DFT results

Crystal  Space group  Case  Functional  Average nearest-neighbor distance around Mg (CN = 4) [Å]
Mg2Zn2S2SeTe  P1  superlattice with a 2 + 2 repeat  GGA-PBE  2.584